Computed values

| Compound | Space group | Case | Functional | Remark | Result |
|---|---|---|---|---|---|
| rhenium monosilicide (ReSi) | No. 198 | r2SCAN-relaxed structure | r2SCAN | - | ρ₀ × λ, isotropic constant electron mean free path 13.2 ×10⁻¹⁶ Ω m² |
| Ga2O3 (amorphous) | - | O atom (bonded to 3 Ga; 2.97 Å from the defect) at an O vacancy holding one H (charge -1; as H on metal; the missing O was bonded to 3 Ga; nearest metals Ga at 1.5 Å, Ga at 1.7 Å, Ga at 2.2 Å, Ga at 2.9 Å and Ga at 3.4 Å) | r2SCAN | such values missed their lab check; a learned potential made the glass; metals trap two of the electrons, and in HSE06 such forms are almost never as stable as charge +1; includes a lasting rearrangement of the glass | ¹⁷O quadrupole coupling C_Q (eQV_zz/h) 4.82 MHz; asymmetry parameter of the nuclear quadrupole interaction 0.19 |
| gaseous SnHMe | - | name: hydrido(methyl)tin | ωB97X-D3(BJ) | - | zero-point vibrational energy (ZPVE) 1.101 eV; lowest harmonic frequency 140 1/cm; highest vibrational frequency in the harmonic approximation 3160 1/cm |
| a-Al2O3 (7.2 OH/nm²) | - | ethanethiol adsorbed, A = 1.11 nm², P = 10 Pa | transition-state theory on rev-vdW-DF2//r2SCAN+rVV10 | not checked against measurements; one patch of a glass that a learned potential made; the slab has a lower form | log₁₀ of the equilibrium fractional surface coverage of the undissociated molecule at 250 °C, reactions excluded -6.4 |
| amorphous phase of W36Si14N50 | - | NM calculation | PBEsol on rescaled r2SCAN cells | not checked against measurements; a learned potential made the glass | density 10.72 g cm⁻³ |
| borophosphosilicate glass (Si28B6P4O75, B:P:Si = 3:2:14) | - | reaction B-O + NH3 → B-NH2 + H-O of one molecule with one B-O bond, encounter complex before reaction at one bond taken as typical, 1.37 Å long, attacked B 3-fold coordinated by O, leaving O attached to 1 B and 1 Si at 138° from the bond | r2SCAN+rVV10 | the glass is a bond-switching model | leaving-group distance d(B–O_lg) at the attacked B 1.45 angstrom; distance of the molecule's nitrogen atom from the attacked boron atom 1.65 angstrom; r(N_mol···H_transferred) 1.02 angstrom; distance of the transferred hydrogen atom from the leaving oxygen atom 2.54 angstrom |
| a-Si3N4 with an areal density of 4.3 per nm² for NH2 and 4.3 per nm² for NH | - | reaction N-[C2H6ClSi]* + Ru(EtCp)2 → N-Ru(EtCp)* + [C2H6ClSi]EtCp (Ru(EtCp)2 = bis(ethylcyclopentadienyl)ruthenium) at a full inhibitor layer of dichlorodimethylsilane (bound by SiMe2Cl2 + H* → SiC2H6Cl* + HCl; 2.6 per nm²), A = 1.16 nm², P = 10 Pa | transition-state theory on r2SCAN+rVV10 | not checked against measurements; from a constrained structure, not a true saddle; its edge-sharing tetrahedra may be unusually reactive; one patch of a glass that a learned potential made; the slab has a lower form; with estimated vibrations | log10 of the frequency factor for reaction of the adsorbed molecule in s⁻¹ at 250 °C 12.9; log10[k(250 °C)/s⁻¹] for the adsorbed precursor state reacting -46.1 |
| boron arsenide (BAs) | No. 216 | Al on B's site at the coherent twin boundary on (111), rotation-type twin, net charge 0, vs. the equivalent bulk site | HSE06 on r2SCAN geometries (VASP) | not checked against measurements | relative defect energy ΔE at a hexagonal (h) site 1.1 Å from the fault mid-plane towards the anion-polar face -0.074 eV; segregation energy in a cubic-stacked layer 1.7 Å from the fault centre towards the cation face -0.072 eV |
| H/Si(111) at a coverage of one H on every top-layer Si atom | - | etch step H2O2(g) → H2O (near the surface, with no covalent bond to it) + O (on a further Si and a further H), with the surface's Si-H parted (the first reaction of H2O2 near the Si-Si back bond of (*Si)Si(OH)3; once the site has reacted with 2 H2O), simulation box with 1.15 nm² in-plane area | HSE06-D3(BJ)//r2SCAN+rVV10 | not checked against measurements | adsorption energy of the pre-reaction complex (negative if exothermic) -0.57 eV; E_rxn (product minus isolated reactants) -4.84 eV |
| quartz (silicon dioxide) | No. 154 | O self-interstitial, total magnetization (μB): 1 for q = +1, 0 for q = 0, metastable minimum for q = +1 | HISS | such barriers missed their lab check, and real ones can be far lower | classical barrier for hole capture at charge state 0 (configuration-coordinate diagram) 0.00 eV; activation barrier for capture of a hole at charge 0, Marcus model 0.01 eV |
| the gas-phase dissociative ionization e⁻ + ScCl → Sc⁺ + Cl + 2 e⁻ | - | - | CCSD(T)//ωB97X-D3(BJ) | not checked against measurements; a ground state's spin is unsure | thermochemical threshold Eth(0 K) 11.09 eV |
| InGaZnO4 (amorphous) | - | In atom (bonded to 6 O; 3.52 Å from the defect) at interstitial H (charge -1; as H on metal; nearest metals Ga at 1.7 Å, Zn at 1.7 Å, Zn at 2.8 Å, Ga at 3.1 Å and Zn at 3.2 Å) | r2SCAN | not checked against measurements; a learned potential made the glass; usually not the lowest form at this charge; without the cell's charged background, about 0.2 eV higher per unit of positive charge; with the core hole its sign may differ | In 1s XPS binding energy shift (initial-state approximation) referenced to the mean of all In sites in the defect-free film -0.22 eV; initial-state indium 1s core-electron binding energy minus that of the same atom without the defect -0.20 eV |
| zirconium oxide (ZrO2) | No. 29 | Ag at an interstitial site | r2SCAN | - | Bader charge on Ag for defect charge state q = +3 1.06 e; Bader charge on Ag for defect charge state q = +2 0.81 e; Bader charge on Ag for defect charge state q = +1 0.54 e; Bader charge on Ag for defect charge state q = -1 -0.10 e |
| rutile GeO2 | P42/mnm | N on O's site, charge -1, no free-carrier scattering, 1e20 defects/cm³, averaged over directions | PBEsol (partly with r2SCAN force constants) + T-matrix and Boltzmann transport | the same calculation in r2SCAN missed its lab check on dopants that give free carriers; the defect's scattering is probably a little low | κL at 200 K 73.6 W/m·K; κL at 400 K 30.3 W/m·K; κL at 600 K 19.1 W/m·K |
| In-Zn-O in the amorphous phase (In:Zn at. ratio 1:3) | - | H on metal at an O vacancy holding two H (charge 0) | HSE06 on r2SCAN geometries | such values missed their lab check, which had only other elements; a learned potential made the glass; some sites include a lasting rearrangement of the glass | average absolute value of C_Q(²H) across 8 sites 0.068 MHz; min abs(C_Q) for ²H over 8 sites 0.051 MHz; max. absolute ²H QCC (C_Q, 8 sites) 0.079 MHz; 1σ scatter of absolute ²H C_Q values over 8 sites 0.011 MHz; size of the quadrupole coupling C_Q of ²H (mean over the 3 sites where it's bonded to 1 In and 1 Zn) 0.071 MHz; size of the quadrupole coupling C_Q of ²H (mean over the 3 sites where it's bonded to 2 Zn) 0.069 MHz |
| gaseous WCl3Br | - | name: bromotrichlorotungsten | PBE0-D3(BJ)//ωB97X-D3(BJ) | not checked against measurements | vertical IP 8.24 eV; ionization energy (adiabatic) 8.01 eV; electron affinity at the fixed neutral geometry 1.61 eV; EA_ad 2.16 eV; first VDE of the corresponding monoanion 2.80 eV |
| nitrided SiO2/Si(110) | - | Si atom (bonded to 3 O at 1.62 to 1.63 Å; 0.0 Å from the defect's centre; 6.1 Å into the amorphous SiO2 from the interface) at a Si dangling bond (backed by three O) (charge 0; spin moment 1 μB; 6.1 Å into the amorphous SiO2 from the interface) in a stack | HSE06 | one small model of the interface | ground-state IAO charge of Si 1.38 e |
| gas-phase reaction GaMe2(NHiPr) → GaHMe2 + HN=CMe2 | - | - | r2SCAN-D4//PBE0-D3(BJ) | not checked against measurements; the saddle lies below the separated products | Δ‡H at 298 K (one step) 120.9 kJ/mol |
| tetragonal (P42/nmc) ZrO2 with Gd on 12.5% of the cation sites and compensating vacancies on 3.12% of the O sites | - | clamped to the polar phase's (001) plane at -2% biaxial strain, in its own lowest orientation, one quasi-random Zr28Gd4O62 cell | r2SCAN | not checked against measurements; the tetragonal cell is distorted, and is tetragonal only on average | one third of the trace of the optical dielectric tensor 4.94 |
| three-step thermal ALD of IrSi (Ir(CH2CHCH2)3/Si2Cl6/H2) on the Si termination of IrSi(011) (axis convention b < a < c) | - | doses: 10 Pa for 2 s then 100 Pa for 10 s then 100 Pa for 10 s, with 5 s purges | a mean-field microkinetic model on rev-vdW-DF2 (worse than guessing on published processes) | this model missed its lab check; growth from the precursor alone may be false; the model has no sink for the precursor's carbon, so any that stays limits growth; self-limited growth, off the film's composition, with solid C favoured; not yet steady | net Ir GPC at 200 °C 0.18 atoms/nm²; net Si GPC at 200 °C 0.011 atoms/nm² |
| sinoite (disilicon dinitride oxide) | - | N vacancy, lowest-energy configuration for each charge state | r2SCAN | the same atoms are lower as another defect; not checked against measurements | (0/+) level relative to the valence band maximum 2.33 eV; pressure derivative of the (+1/0) level position above the valence-band maximum 30 meV/GPa; shift per unit pressure of the (+1/0) trap depth measured from the conduction band edge, EC − ET 37 meV/GPa |
| electron-induced loss of a singly charged sulfur cation from gas-phase WSCl3 leaving neutral WCl3 and 2 free electrons | - | - | B2GP-PLYP-D3(BJ)//ωB97X-D3(BJ) | not checked against measurements | thermochemical threshold Eth(0 K) 15.53 eV |
| WF6 adsorbate on the clean (111) surface of iridium | - | molecular adsorption, coverage 0.98 nm⁻² | r2SCAN+rVV10 | - | surface distortion energy 0.00 eV; adsorbate deformation energy 0.01 eV; interaction term of the adsorption energy, with adsorbate and surface in their deformed geometries -0.46 eV; nonlocal dispersion component of E_ads -0.34 eV |
| silicon carbide (SiC) | No. 186 | interstitial Si at the C core of the basal 90° Shockley partial, 4H polytype, Burgers vector 1/3⟨1-100⟩, line along ⟨11-20⟩, glide plane (0001), core structure: glide set, with the double-period reconstruction, one defect per 12.3 Å of line | dielectric-dependent r2SCAN hybrid on r2SCAN geometries | the same calculation in r2SCAN missed its lab check in Si | binding energy to the dislocation (positive = attractive) for a mid-gap Fermi level, charge state +1 at the core and +2 in the bulk 5.60 eV |